Relaxed structures from a DFT study of interstitial W in In3AlAs4 (P-43m)

They can include metastable forms and reference structures, such as a clean host or a free molecule. Learned potentials proposed many of the starting structures, and made any amorphous part.

A periodic cell (Al6As24In18W, charge +2, net moment 2 μB), relaxed in DD-RSH-CAM:
49
Lattice="-5.9727 -5.9727 5.9727 -5.9727 5.9727 5.9727 -5.9727 0 -11.9455" pbc="T T T"
As -7.347 1.446 -7.491
As -10.44 -1.432 -7.336
Al -11.913 0.022 -5.995
Al -5.933 0.11 -5.995
In -8.949 2.876 -6.015
In -8.77 -2.828 -5.856
As -10.72 -4.732 -4.499
As -7.278 -1.261 -4.48
As -10.539 1.451 -4.519
In -11.902 -2.869 -2.965
In -5.921 -2.94 -3.002
In -3.021 0.021 -3.022
In -8.936 0.088 -2.972
In -11.888 3.137 -3.04
As -13.246 1.254 -1.683
As -10.395 -1.424 -1.416
As -4.522 -1.399 -1.426
As -16.398 -1.334 -1.377
As -7.369 1.475 -1.42
As -10.501 4.534 -1.34
In -8.845 -2.955 0.036
Al -0.173 -0.084 -0.024
Al -11.817 0.025 -0.04
Al -5.937 0.027 0.011
In -8.906 2.977 0.049
W -14.734 0.424 0.157
As -10.495 -4.446 1.399
As -1.545 -1.49 1.412
As -13.405 -1.406 1.356
As -10.487 1.441 1.444
As -4.535 1.462 1.448
As -7.394 4.58 1.443
As -7.314 -1.409 1.466
In -8.89 0.021 2.974
In -3 0.007 2.982
In -5.951 3.038 2.989
In -11.839 -2.961 3.072
In -5.913 -2.966 3.052
In -14.928 0.021 3.153
As -7.41 -4.557 4.487
As -13.306 1.477 4.536
As -7.353 1.46 4.537
As -10.456 -1.359 4.563
In -8.96 -3.044 5.924
In -9.005 2.927 5.926
Al -11.953 0.003 5.971
As -7.345 -1.5 7.286
As -10.568 1.445 7.383
In -8.964 -0.078 8.723

A periodic cell (Al6As24In18W, net moment 2 μB), relaxed in DD-RSH-CAM with forces of up to 0.18 eV/Å left:
49
Lattice="-5.9727 -5.9727 5.9727 -5.9727 5.9727 5.9727 -5.9727 0 -11.9455" pbc="T T T"
As -7.393 1.403 -7.424
In -8.98 -2.623 -6.027
Al -11.936 0.057 -5.953
In -8.941 2.96 -5.999
Al -5.939 0.08 -5.931
As -10.635 -4.393 -4.742
As -13.317 -1.432 -4.544
As -7.302 -1.343 -4.493
As -10.471 1.436 -4.508
As -4.504 1.482 -4.512
In -8.87 0.052 -2.955
In -11.896 3.035 -3.007
In -11.933 -2.977 -2.937
In -3.167 -0.101 -2.882
In -5.891 2.96 -2.844
As -4.856 -1.64 -1.637
As -10.414 -1.446 -1.493
As -16.442 -1.39 -1.419
As -13.378 1.449 -1.418
As -7.365 1.438 -1.339
As -10.549 4.512 -1.324
Al -0.068 0.02 -0.08
Al -5.851 -0.061 -0.046
Al -11.704 -0.032 0.036
In -8.902 -2.916 0.08
In -8.867 3.048 0.073
W -14.454 0.499 0.691
As -13.148 -1.58 1.321
As -10.334 1.403 1.447
As -4.543 1.474 1.407
As -7.334 -1.367 1.474
As -7.395 4.614 1.539
In -12.699 2.16 2.253
In -2.972 0.038 2.906
In -6.002 -3.042 2.973
In -5.967 2.985 3.011
In -8.852 0.023 3.083
In -14.85 -0.001 3.323
As -4.631 -1.317 4.421
As -7.485 -4.567 4.485
As -10.476 -1.366 4.604
As -7.403 1.524 4.647
As -13.24 1.492 4.751
In -9.095 3.148 5.87
In -8.927 -2.971 5.976
Al -11.882 0.01 6.101
As -10.437 1.481 7.418
As -7.398 4.537 7.37
In -8.919 0.01 8.916

A periodic cell (Al6As24In18W, charge -1, net moment 3 μB), relaxed in DD-RSH-CAM with forces of up to 0.12 eV/Å left:
49
Lattice="-5.9727 -5.9727 5.9727 -5.9727 5.9727 5.9727 -5.9727 0 -11.9455" pbc="T T T"
In -8.938 0.081 -8.957
As -7.331 1.512 -7.462
In -9.059 -2.686 -6.024
Al -5.896 0.142 -5.981
In -8.926 2.923 -5.954
As -7.348 -1.219 -4.598
As -10.52 1.488 -4.466
As -10.689 -4.829 -4.281
In -11.88 -2.882 -3.059
In -14.881 0.017 -2.97
In -11.949 3.143 -2.994
In -8.885 0.079 -2.949
In -3.129 -0.085 -2.838
As -4.874 -1.61 -1.64
As -13.034 1.236 -1.573
As -10.322 -1.539 -1.479
As -7.34 1.467 -1.359
As -16.43 -1.375 -1.337
As -10.497 4.512 -1.312
In -8.802 -3.021 0.031
Al -11.69 -0.125 -0.039
Al -5.853 -0.037 -0.036
Al -0.083 -0.048 0.066
In -8.904 2.977 0.095
W -14.498 0.711 0.438
As -13.271 -1.48 1.389
As -1.571 -1.469 1.407
As -10.388 1.337 1.44
As -4.55 1.481 1.449
As -10.428 -4.482 1.466
As -7.339 -1.378 1.454
As -7.429 4.609 1.518
In -12.754 2.272 2.092
In -5.988 -2.977 3.019
In -5.958 3.053 3.022
In -11.862 -2.97 3.066
In -8.859 0.015 3.077
In -14.786 -0.082 3.258
As -7.399 -4.585 4.543
As -4.671 -1.239 4.493
As -10.455 -1.392 4.609
As -13.16 1.469 4.613
As -7.437 1.575 4.624
In -9.193 3.098 5.884
In -8.925 -3.02 5.972
Al -6.017 0.14 6.017
Al -11.893 -0.013 6.077
As -7.408 -1.397 7.356
As -10.489 1.449 7.471

A periodic cell (Al6As24In18W, charge +1, net moment 1 μB), relaxed in DD-RSH-CAM with forces of up to 0.12 eV/Å left:
49
Lattice="-5.9727 -5.9727 5.9727 -5.9727 5.9727 5.9727 -5.9727 0 -11.9455" pbc="T T T"
As -7.385 1.385 -7.495
As -10.44 -1.453 -7.291
Al -11.938 -0.013 -5.957
Al -5.911 0.088 -6.026
In -8.997 2.81 -6.027
In -8.794 -2.864 -5.769
As -10.848 -4.686 -4.658
As -4.583 1.535 -4.557
As -7.238 -1.273 -4.484
As -10.574 1.423 -4.475
In -3.074 0.014 -3.06
In -11.907 -2.957 -2.955
In -8.911 0.068 -2.983
In -11.877 3.142 -2.969
As -13.326 1.314 -1.567
As -10.399 -1.445 -1.453
As -4.523 -1.405 -1.409
As -7.385 1.461 -1.392
As -10.4 4.651 -1.435
As -16.401 -1.345 -1.346
Al -0.254 -0.101 -0.085
Al -11.851 -0.033 -0.054
Al -5.956 0.015 0.025
In -8.954 3.001 0.019
In -8.888 -2.932 0.092
W -14.723 0.403 0.377
As -13.353 -1.553 1.264
As -10.517 1.425 1.42
As -7.323 -1.403 1.506
As -4.556 1.447 1.464
As -7.414 4.54 1.467
In -8.914 0.043 2.984
In -3.024 -0.048 2.969
In -11.892 3.01 2.999
In -5.938 3.037 3.036
In -5.927 -2.977 3.096
In -11.917 -2.922 3.083
In -14.77 0.221 3.085
As -7.494 -4.562 4.452
As -10.471 -1.361 4.579
As -7.362 1.444 4.563
As -13.242 1.524 4.682
In -8.976 -3.037 5.952
Al -11.939 -0.029 6.04
In -9.028 2.9 5.951
As -7.365 -1.516 7.345
As -10.572 1.427 7.439
As -7.514 4.439 7.391
In -8.944 -0.056 8.807

A periodic cell (Al6As24In18W, charge +3, net moment 1 μB), relaxed in DD-RSH-CAM:
49
Lattice="-5.9727 -5.9727 5.9727 -5.9727 5.9727 5.9727 -5.9727 0 -11.9455" pbc="T T T"
As -7.56 1.436 -7.441
In -8.935 -2.941 -5.994
Al -6.039 0.003 -6.009
Al -12.023 -0.115 -5.886
In -8.751 3.194 -5.827
As -10.459 1.43 -4.687
As -10.525 -4.518 -4.611
As -7.379 -1.437 -4.566
As -4.598 1.466 -4.626
In -11.957 -3.005 -3.007
In -5.945 -2.96 -2.998
In -8.905 -0.026 -3.02
In -3.058 0.084 -3.015
In -11.914 2.952 -3.032
As -10.539 -1.404 -1.489
As -13.383 1.442 -1.468
As -10.566 4.582 -1.494
As -4.535 -1.386 -1.434
As -7.392 1.452 -1.447
In -8.984 -2.969 -0.058
In -9.021 2.987 -0.089
Al -5.996 0.004 0.013
Al -11.893 0.07 -0.044
As -7.55 4.707 1.255
As -7.414 -1.442 1.375
As -10.477 1.457 1.437
As -13.242 -1.273 1.537
As -4.581 1.434 1.563
In -2.823 -0.178 2.773
In -6.167 3.219 2.758
In -5.99 -2.943 2.934
In -8.915 -0.029 2.938
In -11.889 -2.982 3.007
In -14.965 0.077 2.988
As -7.395 -4.525 4.503
As -4.539 -1.323 4.501
As -7.27 1.433 4.489
As -13.368 1.478 4.51
W -4.531 1.496 4.479
As -4.544 4.408 4.514
As -10.464 -1.406 4.556
Al -11.912 0.069 5.909
In -8.967 2.961 5.898
In -8.973 -3.026 5.976
As -7.279 4.437 7.235
As -7.468 -1.479 7.438
As -10.496 1.445 7.397
In -8.975 -0.003 8.959
Al -11.915 0.017 11.862

A periodic cell (Al6As24In18W, charge +2, net moment 4 μB), relaxed in HSE06:
49
Lattice="-5.9727 -5.9727 5.9727 -5.9727 5.9727 5.9727 -5.9727 0 -11.9455" pbc="T T T"
In -8.968 0 -8.929
As -7.338 1.402 -7.453
W -11.749 2.88 -6.103
In -8.98 -3.002 -5.971
Al -11.898 -0.055 -5.997
Al -5.939 -0.004 -5.974
In -8.823 2.882 -5.941
As -7.383 -1.456 -4.588
As -10.495 -4.56 -4.534
As -4.524 1.423 -4.546
As -10.501 1.328 -4.446
In -14.799 0.03 -3.075
In -11.899 -2.975 -3.011
In -2.983 -0.01 -2.997
In -8.793 -0.108 -2.88
In -11.938 2.987 -2.906
As -4.573 -1.419 -1.473
As -10.502 -1.436 -1.433
As -13.379 1.419 -1.408
As -7.363 1.468 -1.412
As -10.487 4.549 -1.435
In -8.953 -3.009 -0.01
Al -11.926 -0.01 -0.008
Al -5.968 -0.005 -0.013
In -8.972 2.969 -0.012
As -7.38 -1.452 1.412
As -13.354 -1.437 1.419
As -10.52 1.434 1.42
As -4.494 1.386 1.395
As -7.432 4.547 1.395
In -5.97 2.959 2.822
In -9.03 -0.104 2.903
In -11.917 -2.994 2.967
In -5.987 -3.004 2.984
In -14.91 -0.019 2.972
In -11.957 2.965 2.973
As -7.424 -4.54 4.521
As -4.531 -1.467 4.514
As -13.38 1.423 4.523
As -7.458 1.443 4.517
As -10.527 -1.44 4.554
In -8.963 -2.994 5.94
Al -5.997 -5.904 5.976
Al -11.965 -0.004 5.95
In -9.105 2.979 5.97
As -7.373 -1.474 7.354
As -10.54 1.373 7.437
As -7.405 4.5 7.359
As -10.542 -1.352 10.468

A periodic cell (Al6As24In18W, charge +2, net moment 4 μB), relaxed in DD-RSH-CAM:
49
Lattice="-5.9727 -5.9727 5.9727 -5.9727 5.9727 5.9727 -5.9727 0 -11.9455" pbc="T T T"
In -8.968 -0.001 -8.93
As -7.335 1.399 -7.452
W -11.766 2.884 -6.094
In -8.981 -3.002 -5.971
Al -11.901 -0.057 -5.998
Al -5.939 -0.003 -5.974
In -8.819 2.888 -5.944
As -7.381 -1.452 -4.594
As -10.496 -4.565 -4.535
As -10.5 1.332 -4.455
As -4.526 1.421 -4.548
In -14.799 0.024 -3.07
In -11.898 -2.975 -3.011
In -2.982 -0.011 -2.997
In -8.795 -0.102 -2.886
In -11.938 2.986 -2.901
As -4.575 -1.417 -1.47
As -10.505 -1.43 -1.434
As -13.377 1.416 -1.403
As -7.361 1.467 -1.41
As -10.488 4.554 -1.432
In -8.954 -3.006 -0.011
Al -11.924 -0.008 -0.008
Al -5.969 -0.005 -0.014
In -8.972 2.969 -0.011
As -13.349 -1.432 1.417
As -7.378 -1.449 1.408
As -10.522 1.432 1.419
As -4.496 1.382 1.393
As -7.428 4.55 1.392
In -5.968 2.959 2.823
In -9.027 -0.103 2.906
In -11.916 -2.993 2.968
In -5.988 -3.004 2.983
In -14.908 -0.018 2.974
In -11.957 2.967 2.972
As -7.419 -4.546 4.524
As -4.535 -1.464 4.516
As -13.376 1.422 4.527
As -7.458 1.434 4.516
As -10.529 -1.437 4.557
In -8.963 -2.996 5.941
Al -5.993 -5.907 5.976
Al -11.964 -0.004 5.951
In -9.109 2.974 5.971
As -7.37 -1.474 7.351
As -10.543 1.365 7.439
As -7.406 4.503 7.36
As -10.535 -1.357 10.472
